Calculated properties

formula  symmetry  case  functional  result
MgAu2Ga  P63/mmc  -  WC  average DOS within approximately ±0.2 eV of the Fermi level 0.219 states/eV per atom
tetragonal hafnium nickel sulfide (HfNi₄S₄)  #121  ε_biax = +1% in the (110) plane  r2SCAN  mean atomic volume 16.6 Å³ per atom